r²SCAN+rVV10 predicts that the reaction SiH3Me → SiH2Me* + H* (opening one of the surface's Si-Si bonds; SiH3Me = methylsilane) on Si(100)-(2×1) with two H per dimer, one on each dimer atom (1.18 nm² cell) has a length of the new Si-Si bond in the product of 2.36 Å and a d_H-Si (new bond, product state) of 1.49 Å.